| Crystal | Symmetry | System | Theory | Remark | Effective E_f of the defect in stoichiometric material at low T [eV] |
|---|---|---|---|---|---|
| Al₃Ni | No. 62 | vacant Al site (Va_Al), Al 4c site | RPBE + dilute-defect thermodynamics | not checked against measurements | 1.35 |